compound, space group, method, E_f [eV per atom], expt.
ordered LiHgTe0.5Se0.5, C2/m, r²SCAN+SOC, -0.69, -
NbAl3, Pm-3m, RPA@r²SCAN, -0.28, NbAl3 (I4/mmm): formation enthalpy = -28.4 kcal/mol (298 K)